DFT results

| formula | space group | functional | mean atomic volume [Å³/atom] |
|---|---|---|---|
| orthorhombic KP$_3$O$_8$ | Pnma | r²SCAN | 15.4 |
| cubic Zn$_3$N$_2$ (zinc nitride) | Ia-3 | r2SCANh | 11.4 |
| tetragonal CoSmAsO | P4/nmm | r²SCAN | 16.0 |
| Co4Pd3 | I4/mmm | revTPSS | 12.3 |
| trigonal Bi$_3$AuSe$_2$ (bismuth gold selenide) | P-3m1 | r2SCAN+rVV10 | 27.8 |
| CdI2-type HfSe$_2$ | - | r2SCAN+D4 | 25.7 |
| double perovskite LiBa2ReO6 | Fm-3m | r2SCAN+rVV10 | 13.2 |
| tetragonal CuYOSe | P4/nmm | r²SCAN | 16.4 |